Simulation summary

HSE06+SOC gives the GaP/Al₀.₉₃₇₅Ga₀.₀₆₂₅P interface (substrate: GaP(001)) an electron barrier from the first layer into the second of -0.572 eV, a hole barrier from the first layer into the second of 0.557 eV, a calculated first layer's gap of 2.218 eV and a calculated second layer's gap of 2.203 eV.

a dielectric-dependent hybrid+SOC predicts that the β-In₀.₂₅Ga₁.₇₅O₃/β-AlIn₀.₅Ga₀.₅O₃ interface (substrate: β-Ga₂O₃(2̄01)) has an electron barrier from the first layer into the second of 0.329 eV, a calculated first layer's gap of 4.871 eV and a calculated second layer's gap of 5.128 eV.

a dielectric-dependent hybrid+SOC gives the Ba₀.₅Pb₀.₅SnO₃/SrZr₀.₇₅Hf₀.₂₅O₃ interface (substrate: Ba₀.₅Pb₀.₅SnO₃(001)) (remark: this method failed a lab check: barrier for electrons) an electron barrier from the first layer into the second of 2.629 eV.

HSE06+SOC gives the InP/GaAs₀.₅Sb₀.₅ interface (substrate: InP(001)) an electron barrier from the first layer into the second of 0.155 eV, a hole barrier from the first layer into the second of -0.798 eV, a calculated first layer's gap of 1.384 eV and a calculated second layer's gap of 0.741 eV. Measurements on the interface of GaAs0.5Sb0.5 with InP find a valence band offset of 0.62 eV (GaAs0.5Sb0.5's edge is the higher, approximate, type-II alignment).